First-principles data

Formula  Space group  Method  Result
C10H14Cl2N10O  P2/c  r2SCAN+rVV10  Bader volume averaged over C sites 7.4 Å^3; Bader volume averaged over H sites 3.4 Å^3; Bader volume averaged over O sites 18.7 Å^3; Bader volume averaged over N sites 14.9 Å^3; Bader volume averaged over Cl sites 35.8 Å^3
Ta4Nb2C3P3  C2/c  DFT (r2SCAN)  zz component of the Nb electric-field-gradient tensor in its principal axis system -0.83 ×10²¹ V/m²; asymmetry parameter of the electric field gradient at Nb 0.05; Nb quadrupolar coupling magnitude 6.46 MHz; highest ν$_{NQR}$(Nb) 1.08 MHz
CsNiScBr$_6$  P312, trigonal  hybrid DFT (HSE06)  maximum absolute local magnetic moment on Ni (atomic-sphere integration) 1.66 Bohr magnetons
VFe$_4$Rh  Cmmm, orthorhombic  DFT (r2SCAN)  total magnetic moment per atom 1.59 Bohr magnetons per atom
NaTlTcBr6  P-31c  r2SCAN+rVV10  Bader volume averaged over Na sites 9.5 Å^3; Bader volume averaged over Tl sites 31.8 Å^3; Bader volume averaged over Tc sites 14.0 Å^3; Bader volume averaged over Br sites 38.5 Å^3
La$_2$Pd$_2$Cu$_3$  C2/m, monoclinic  DFT (r2SCAN)  worst-axis resistivity scaling figure of merit ρ$_0$ × λ 37.7 ×10⁻¹⁶ Ω m²
Ca2GaAlO5  Cmc21  DFT (r2SCAN)  Bader volume averaged over Ca sites 11.2 Å^3; Bader volume averaged over Ga sites 7.5 Å^3; Bader volume averaged over Al sites 3.4 Å^3; Bader volume averaged over O sites 13.5 Å^3
NbRuPtZn  I-4m2, tetragonal  DFT (r2SCAN)  mean net atomic charge of Nb from Bader analysis 1.46 e; mean net atomic charge of Ru from Bader analysis -0.57 e; mean net atomic charge of Pt from Bader analysis -1.19 e; mean net atomic charge of Zn from Bader analysis 0.30 e
C$_{14}$H$_{12}$Br$_2$O$_2$  C2/c, monoclinic  r2SCAN+rVV10  enthalpy of formation -0.11 eV per atom
Sr$_3$Al$_2$Ge$_3$  Cmcm, orthorhombic  DFT (r2SCAN)  bulk modulus 42 GPa
Pd$_8$InGe$_2$  Immm, orthorhombic  DFT (r2SCAN)  Fermi-level density of states 0.31 per eV per atom
V$_2$WSi$_2$  P4/mbm, tetragonal  DFT (r2SCAN)  volume-normalised absorption cross-section of a small spherical particle in water over 400–700 nm 14 μm²/μm³; volume-normalised absorption cross-section of a small spherical particle in water over 700–1350 nm 5.4 μm²/μm³
MnSnF$_4$  C2/c, monoclinic  r2SCAN+U  Pugh's ductility index (B/G) 2.74; speed of longitudinal sound waves 4.58 km s⁻¹; transverse acoustic velocity 2.27 km s⁻¹; Debye velocity 2.55 km s⁻¹; θ$_{Debye}$ 309 K; κ$_{min}$ 0.85 W m⁻¹ K⁻¹
BaVO$_3$Cl  Pnma, orthorhombic  hybrid DFT (HSE06)  computed band gap E$_g$ 3.63 eV
V$_2$Ru$_2$Ga  Cmcm, orthorhombic  DFT (r2SCAN)  minimum vanadium–ruthenium bond distance d$_{min}$ 2.52 Å; minimum ruthenium–gallium bond distance d$_{min}$ 2.58 Å
Mg$_4$In$_4$Ga  I4/mmm, tetragonal  DFT (r2SCAN)  G-modulus 13.8 GPa; Young modulus 37.8 GPa; Poisson's ratio 0.37; theoretical density 5.11 g/cm³; modulus of hydrostatic compression 46.8 GPa; universal elastic anisotropy index 0.22